| Crystal | Space group | System | Method | Remark | Result |
|---|---|---|---|---|---|
| monoclinic ordered Sc0.5In0.5N | C2/m | - | DFT-LDA | doubtful | harmonic average of the effective mass of holes over crystal directions 0.588 mₑ |
| Pb2SnGeCl8 | Pm | - | DFT (PBEsol) | - | harmonic average of the effective mass of holes over crystal directions 2.333 mₑ |
| K4AgAuAs2 | C2/m | - | DFT (PBE) | - | harmonic average of the effective mass of holes over crystal directions 1.540 mₑ |
| monoclinic ThSe2S | Pm | - | rVV10 | - | harmonic average of the effective mass of holes over crystal directions 1.438 mₑ; GH 14.44 GPa; VRH Young's modulus 37.79 GPa; highest Gamma-point phonon wavenumber of the calculated cell 366.7 cm^-1; ΔH_mix relative to ThSe3 (P21/m) and ThS3 (P21/m) 1.504 meV/atom; polycrystalline Poisson's ratio ν (Hill average) 0.309 |
| orthorhombic MgCdZn2O4 | Amm2 | - | DFT-LDA | - | harmonic average of the effective mass of holes over crystal directions 0.452 mₑ; ΔH_mix relative to MgZnO2 (Cmmm) and CdZnO2 (Cmmm) 14.11 meV/atom |
| scheelite-type PWO | - | - | DFT (r2SCAN) | - | harmonic average of the effective mass of holes over crystal directions 1.423 mₑ |
| Pb8SeS3Te4 | I4/mmm | - | DFT (r2SCAN) | - | harmonic average of the effective mass of holes over crystal directions 0.104 mₑ |
| monoclinic Mg5CdSeTe5 | Cm | - | DFT (PBEsol) | - | harmonic average of the effective mass of holes over crystal directions 0.463 mₑ; ΔH_mix relative to Cd6SeTe5 (Cm) and Mg6SeTe5 (Cm) 3.791 meV/atom |
| trigonal WSSe | P-3m1 | 2D sheet, 2 layers | r²SCAN+D3(BJ) | - | harmonic average of the effective mass of holes over crystal directions 0.783 mₑ |
| Ga3Al3Sb3BiAs2 | Cm | - | DFT (PBE) | doubtful: the gap is so narrow that the bands may be inverted | harmonic average of the effective mass of holes over crystal directions 0.056 mₑ |
| monoclinic Mg5HgSTe3Se2 | Cm | - | DFT (PBEsol) | - | harmonic average of the effective mass of holes over crystal directions 0.384 mₑ; ΔH_mix relative to Mg5HgSTe5 (Cm) and Mg5HgSSe5 (Cm) 12.63 meV/atom |
| InGaAl2O6 | R3 | - | DFT (PBEsol) | doubtful | harmonic average of the effective mass of holes over crystal directions 1.657 mₑ |
| trigonal Zn6Se2STe3 | P31m | - | DFT (PBE) | - | harmonic average of the effective mass of holes over crystal directions 0.208 mₑ; GH 24.20 GPa; VRH Young's modulus 62.44 GPa; highest Gamma-point phonon wavenumber of the calculated cell 277.7 cm^-1; ΔH_mix relative to Zn2SeTe (P3m1) and Zn2STe (P3m1) -1.277 meV/atom |
| monoclinic Cd2HgCl6 | C2/m | - | PBE+D3(BJ) | doubtful | harmonic average of the effective mass of holes over crystal directions 1.605 mₑ |
| SnGeCr2Te6 | - | 2D sheet | DFT (PBE) | - | harmonic average of the effective mass of holes over crystal directions 0.187 mₑ; largest single-site spin moment (m_max) 2.860 μB |
| 2H-SnS2 | P-3m1 | sheet, 1 layer | revPBE+D3(BJ) | - | harmonic average of the effective mass of holes over crystal directions 0.444 mₑ |
| tetragonal BaSrAlNbO6 | I4/mmm | - | DFT (r2SCAN) | doubtful | harmonic average of the effective mass of holes over crystal directions 1.454 mₑ |
| tetragonal LaYP2O8 | I-4m2 | - | DFT (PBE) | doubtful | harmonic average of the effective mass of holes over crystal directions 3.438 mₑ |
| orthorhombic Sc2AlInN4 | Cmmm | - | SCAN | - | harmonic average of the effective mass of holes over crystal directions 0.334 mₑ |
| NaSbSSe | R3m | - | DFT (PBE) | doubtful | harmonic average of the effective mass of holes over crystal directions 0.698 mₑ |
| trigonal ScInSe3 | P3m1 | 2D sheet, 1 layer | PBE+D3(BJ) | - | harmonic average of the effective mass of holes over crystal directions 0.328 mₑ |
| tetragonal BaSrCu4O4 | I-4m2 | - | DFT (PBEsol) | doubtful | harmonic average of the effective mass of holes over crystal directions 1.160 mₑ |
| monoclinic SiS2O6 | P21/c | - | DFT (r2SCAN) | doubtful | harmonic average of the effective mass of holes over crystal directions 4.150 mₑ |
| tetragonal MgO (magnesia) | P42/mnm | - | DFT-LDA | - | harmonic average of the effective mass of holes over crystal directions 1.850 mₑ |